We ran PBEsol on cubic TiPdNiSi (space group F-43m, #216) (remark: without LO-TO splitting) and found that its maximum zone-center phonon frequency (no LO-TO splitting) is 266 1/cm.

We ran EAM (force field) on tetragonal MgZr4Ag (space group P4/mmm, #123) (remark: without LO-TO splitting) and found that its maximum zone-center phonon frequency (no LO-TO splitting) is 286 1/cm.

We ran HSE06+D3(BJ) on trigonal Zr2SSeTe2 (space group P3m1, #156) (remark: without LO-TO splitting) and found that its maximum zone-center phonon frequency (no LO-TO splitting) is 307 1/cm.

When rhombohedral ordered GaP0.8Sb0.2 (space group R3m, #160) is calculated with PET-OMat-S (machine-learned potential) (remark: without LO-TO splitting), the maximum zone-center phonon frequency (no LO-TO splitting) is 360 1/cm.